Pb3ZrHf2O9 (Pmm2) by r2SCAN meta-GGA -> V/N 14.4 Å^3/atom